Calculated properties

crystal & symmetry & functional & volume [Å³ per atom] \\
\hline
S1 Se3 Te2 Ti3 & No. 156 & HSE06+D3(BJ) & 21.2 \\